Computed values

r²SCAN run on tetragonal intermetallic Zr₃Rh (I4̄2m, tetragonal) finished: volume per atom = 21 A^3/atom
Boltzmann equation in r2SCAN run on FeSi-type RuSi finished: off-diagonal share of the lattice thermal conductivity at 300 K from r2SCAN Boltzmann transport = 1.04 %, r2SCAN Boltzmann-transport lattice thermal conductivity anisotropy (highest/lowest direction) at 300 K = 1.00, 300 K lattice thermal conductivity (LTC) in the lowest-κ direction from r2SCAN Boltzmann transport calculations = 15.94 W m-1 K-1, mean fractional phonon linewidth at T = 300 K from r²SCAN Boltzmann transport calculations = 0.66 %, Tr(κ_L)/3 (r2SCAN, T = 300 K) = 15.9 W m-1 K-1
r²SCAN run on orthorhombic intermetallic Ba₃In (Pnma, orthorhombic) finished: volume per atom = 53 A^3/atom
DD-r2SCANH with spin-orbit coupling run on monoclinic Ca₃MoO₆ (calcium molybdenum oxide) (P2₁/c, monoclinic) finished: difference between the lowest direct and fundamental band gaps (E_dir − E_g) in DD-r2SCANH = 0.19 eV
Boltzmann equation in r2SCAN+rVV10 run on trigonal ZrGe₂O₆ (P3̄1m, trigonal) finished: off-diagonal share of the lattice thermal conductivity at 300 K from r2SCAN Boltzmann transport = 2.00 %, r2SCAN Boltzmann-transport lattice thermal conductivity anisotropy (highest/lowest direction) at 300 K = 1.11, 300 K lattice thermal conductivity (LTC) in the lowest-κ direction from r2SCAN Boltzmann transport calculations = 17.24 W m-1 K-1, mean fractional phonon linewidth at T = 300 K from r²SCAN Boltzmann transport calculations = 1.10 %, Tr(κ_L)/3 at 300 K from DFT (r2SCAN) and the Boltzmann transport equation = 18.52 W m-1 K-1
HSE06 run on hexagonal CaSe (calcium selenide) (P6₃/mmc, hexagonal) finished: theoretical energy gap = 3.4 eV; vs measured: CaSe (NaCl structure, Fm-3m): band gap = 3.85 eV (2 K, indirect, X-Gamma)
r²SCAN run on tetragonal Mo₂MnB₂ (molybdenum manganese boride) (P4/mbm, tetragonal) finished: ΔH_f = -0.5 eV/atom
r2SCAN+rVV10 run on (101̄4) rhombohedral PrGeO surface (R3̄m, rhombohedral) finished: workfunction = 3.5 eV
phonons alone in PBEsol, at 300 K run on Mg2RuGe (P63/mmc) finished: electronic mean free path ℓ at T = 300 K = 4.1 nm
r2SCAN+rVV10 run on (110) cubic CuNH₃Cl surface (I2₁3, cubic) finished: surface energy γ = 0.2 J m-2
r2SCAN, from the Fermi surface run on Nb5Te4 (I4/m) finished: directionally averaged Drude plasma energy = 2.72 eV
r²SCAN run on GdB (Cmcm), (010) surface finished: surface energy γ = 0.8 J m-2
full matrix elements in PBEsol, on HSE06's bands run on orthorhombic CuCdAlS₃ (copper cadmium aluminum sulfide) (C222₁, orthorhombic), carriers: electrons finished: μ_n computed using full matrix elements = 390 cm²/Vs
HSE06 with spin-orbit coupling run on monoclinic N₂O₄ finished: valence-band-edge valley splitting calculated with HSE06 = 0.000 meV, Rashba contribution to the spin texture at the conduction band edge (HSE06) = 0.00 %, Rashba character of the spin texture around the valence band maximum in HSE06 = 0.00 %
r²SCAN run on rhombohedral Sr₆Nb₇O₂₁ (strontium niobium oxide) (R3̄, rhombohedral), (101̄1) surface plane finished: surface energy γ = 1.4 J m-2
r2SCAN+U run on tetragonal K₂V₃O₈ (potassium vanadium oxide) (P4bm, tetragonal) finished: ΔH_f = -2.5 eV/atom